DFT results

We ran r2SCAN+rVV10 on tricarbonyl(trimethylenemethane)ruthenium adsorbed on a full inhibitor layer of ethanol (bound by EtOH → C2H5O* + ½ H2; 6.7 per nm²) on clean W(110) surface (simulation cell cross-section 1.48 nm²) and found that its shortest distance from the molecule's O to an inhibitor's H is 2.70 Å, its height of the precursor's Ru above the undisturbed layer's top heavy atom is 3.2 Å and its net Bader charge of the adsorbed molecule is -0.02 e.

We ran HSE06 ΔSCF on r2SCAN geometries on a Ga atom (with a share of the trapped electrons; neighbours O at 1.86, 1.92 and 1.95 Å; nearest metal Zn at 2.41 Å; 3.28 Å from the defect) at interstitial H (charge -1; as a hydroxyl; nearest metals Zn at 2.3 Å, Zn at 2.3 Å, Ga at 2.5 Å, Ga at 2.8 Å and In at 3.0 Å) in amorphous indium gallium zinc oxide with an atomic ratio of In:Ga:Zn = 1:1:2 (remark: not checked against measurements; a learned potential made the glass; metals trap two of the electrons, and in HSE06 such forms are almost never as stable as charge +1; without the cell's charged background, about 0.2 eV higher per unit of positive charge) and found that its core-level Ga 2p binding-energy shift (relative to its element's mean in the defect-free film) is -0.56 eV.

When the (B_C–N_C) defect complex in 3C-carborundum in F-43m, cubic (charge-state-specific ground-state geometry) is calculated with HSE06 (remark: not checked against measurements), the lowest principal value of the elastic dipole (positive if it expands the crystal) (charge +1, Fermi level at the valence band top) is -3.3 eV, the middle principal value of the elastic dipole (positive if it expands the crystal) (charge +1, Fermi level at the valence band top) is 5.6 eV and the highest principal value of the elastic dipole (positive if it expands the crystal) (charge +1, Fermi level at the valence band top) is 5.9 eV.

When the initial uptake of bis(cyclopentadienyl)dimethylhafnium with no inhibitor on W(110) (clean) vs. a-SiO2 (4.1 OH nm⁻²) (precursor gas at 10 Pa) is calculated with transition-state theory on optB88-vdW//r2SCAN+rVV10 (no better than guessing on published processes) (remark: r2SCAN+rVV10 missed its lab check on sticking probabilities; first steps on ideal surfaces, not a film's selectivity; one patch of a glass that a learned potential made; the slab has a lower form; this approach missed its lab check on selectivity; uptake on W(110) may be too high), the log10 of the uptake rate on W(110) over that on SiO2 (150 °C) is 0.0, the log10 of the uptake rate on W(110) over that on SiO2 (250 °C) is 0.0 and the log10 of the uptake rate on W(110) over that on SiO2 (350 °C) is 0.0.

When the reaction O-[C4H12NSi]* + HfCl4 → O-HfCl3* + [C4H12NSi]Cl at a full inhibitor layer of bis(dimethylamino)dimethylsilane (bound by SiMe2(NMe2)2 + H* → SiC4H12N* + C2H7N; 1.7 per nm²), less one molecule per cell, on amorphous HfO2 with 6.7 OH/nm² (simulation cell cross-section 1.19 nm²) is calculated with rev-vdW-DF2//r2SCAN+rVV10 (remark: not checked against measurements; from a constrained structure, not a true saddle; one patch of a glass that a learned potential made; other bonds change too), the transition-state energy (relative to the separated reactants) is -0.12 eV and the activation barrier (from the adsorbed state) is 1.66 eV.

We ran LAK ΔSCF on r2SCAN geometries on a Ga atom (neighbours O at 1.80, 1.82 and 1.84 Å; H at 1.71 Å; nearest metal Zn at 2.89 Å; 1.71 Å from the defect) at an O vacancy holding one H (charge +1; as H on metal; the missing O was bonded to 1 Ga and 2 Zn; nearest metals Zn at 1.9 Å, Ga at 1.9 Å, Zn at 2.3 Å, Zn at 3.5 Å and In at 3.6 Å) in amorphous indium gallium zinc oxide with an atomic ratio of In:Ga:Zn = 1:1:4 (remark: not checked against measurements; a learned potential made the glass; without the cell's charged background, about 0.2 eV higher per unit of positive charge) and found that its core-level Ga 2p binding-energy shift (relative to its element's mean in the defect-free film) is 0.05 eV.

When the La_Si defect in β-trisilicon tetranitride (orientationally averaged, 1×10²⁰ cm⁻³ defects in the -1 charge state, La displaced on relaxation into an interstitial–vacancy-like pair, without phonon–carrier scattering) is calculated with PBEsol (partly with r2SCAN force constants) + T-matrix and Boltzmann transport (remark: the same calculation in r2SCAN missed its lab check on dopants that give free carriers; the defect's scattering is probably a little low; this method makes the pure crystal's conductivity far too high), the added thermal resistivity at 300 K is 15 m K/kW.

When the gas-phase reaction [Sr(NEt2)2]2 → 2 Sr(NEt2)2 is calculated with ωB97M(2)//PBE0-D3(BJ) (remark: not checked against measurements), the dissociation enthalpy at 298 K is 242.4 kJ/mol.

We ran PBE0-D3(BJ) on the gas-phase reaction GaCl2(O2CH) → GaCl2 + O2CH (remark: not checked against measurements) and found that its bond dissociation enthalpy at 298 K is 414.7 kJ/mol and its reaction entropy at 298 K and 1 bar is 188 J/(mol K).

We ran rev-vdW-DF2 on adsorbed Mo(CO)5 on tetragonal MoSi2(112) (Si termination, Si precoverage 15.7 nm⁻²) (cell cross-section 1.65 nm^2) (remark: the search may have missed a lower arrangement of the layer; the layer is metastable) and found that its net Bader charge on the adsorbate is -0.08 e, its work function change on adsorption is 0.03 eV and its highest harmonic wavenumber of the adsorbate is 2045 cm-1.

We ran r²SCAN on the O_i defect in hexagonal lanthanum sesquioxide in P-3m1, trigonal (charge-state-specific ground-state geometry) (remark: not checked against measurements) and found that its relaxation volume (charge 0) is 14.5 Å³, its slope of the formation energy with tensile biaxial strain in the (001) plane (charge 0) is -94 meV/%, its slope of the formation energy with tensile strain under uniaxial stress along [100] (charge 0, minimum over orientations) is -54 meV/% and its slope of the formation energy with tensile strain under uniaxial stress along [100] (charge 0, maximum over orientations) is 0 meV/%.

We ran ωB97X-D3(BJ) on MoOCl4 + SiH2Cl2 → MoH(O)Cl3 + SiHCl3 (gas-phase ligand exchange) and found that its Si-Cl distance (new bond in the second product) is 2.03 Å, its Si-Cl Mayer bond order (new bond in the second product) is 1.22 and its Hirshfeld charge on the Si in the second product is 0.35 e.

When an O atom (neighbours Zn at 1.93 Å (which has 4 O), In at 2.06 Å (3 O), In at 2.17 Å (5 O); 3.54 Å from the defect) at an O vacancy (charge +1; the missing O was bonded to 3 In; nearest metals In at 1.9 Å, In at 2.1 Å, In at 2.7 Å, Zn at 3.0 Å and Zn at 3.3 Å) in non-crystalline In-Zn oxide of metal composition In:Zn = 1:1 is calculated with HSE06 on r2SCAN geometries (remark: a learned potential made the glass; this form is never the stable one in HSE06), the net s spin on the atom (in its PAW sphere) is 0.003 electrons and the net p spin on the atom (in its PAW sphere) is 0.071 electrons.

We ran RPBE on a Si dangling bond (backed by three O) near the interface of SiO2 on Si0.75Ge0.25(110) strained to Si (4.3 Å into the amorphous SiO2 from interface 2, total charge 0, reaction: Si• + H2 → Si-H + H) (remark: one path at one site in one model; the products have a lower arrangement; the same calculation in HSE06 missed its lab check) and found that its energy of the final state relative to the neutral dangling bond alone and H2 in the gas is 0.93 eV.

We ran CCSD(T)//ωB97X-D3(BJ) on gaseous Hf(OH)3 (name: trihydroxohafnium) (remark: not checked against measurements) and found that its vertical ionization energy is 6.62 eV, its adiabatic ionization energy is 6.45 eV, its vertical electron affinity is 0.42 eV, its adiabatic electron affinity is 0.54 eV and its anion vertical detachment energy is 1.21 eV.

When a Zn atom (bonded to 3 O and 1 H; to 4 O without the defect; 1.76 Å from the defect) at an O vacancy holding one H (charge +1; as H on metal; the missing O was bonded to 1 In and 3 Zn; nearest metals Zn at 1.9 Å, Zn at 1.9 Å, Zn at 2.3 Å, In at 2.4 Å and Ga at 3.6 Å) in amorphous phase of InGaZnO4 (270 K/ps quench) is calculated with r²SCAN (remark: not checked against measurements; a learned potential made the glass; without the cell's charged background, about 0.2 eV higher per unit of positive charge; with the core hole its sign may differ), the initial-state Zn 1s binding-energy shift (relative to its element's mean in the defect-free film) is 1.10 eV and the initial-state Zn 1s binding-energy shift (relative to the same atom without the defect) is 0.88 eV.